Computed values

We ran Stillinger-Weber (force field) on Hg2ZnS2Se [I-4m2] and found that its average volume per atom is 24 Å3/atom.